We ran r²SCAN on the (0 0 1) facet of PbLa3Sb4Se4S8 (space group Pm, #6) and found that its r2SCAN molecular adsorption energy of H2O is -0.61 eV. We ran r²SCAN on the (11-20) facet of MgPd3TlSb (space group P3m1, #156) and found that its r2SCAN molecular adsorption energy of H2O is -0.85 eV. When the (1 1 1) facet of NiPt6Al (space group Fm-3m, #225) is calculated with r²SCAN, the r2SCAN molecular adsorption energy of H2O is -0.51 eV. When the (1 0 0) facet of Nb6AgBi (space group Pm-3, #200) is calculated with r²SCAN, the r2SCAN molecular adsorption energy of H2O is -0.84 eV.